DFT results

Crystal	System	Functional	Remark	Isotope shift of the harmonic wavenumber (¹⁵N in place of ¹⁴N at an N 2.21 Å from the defect's Na) [cm-1]
wurtzite GaN	Ga-site Na, charge 0, Cs but nearly C3v symmetry, local vibrational mode: the 2nd highest of 4, mainly a stretch of N-Na, in a phonon gap	r2SCAN	its lab check passed, but had no case like this; a nearby empty level may soften the modes too much	-11.5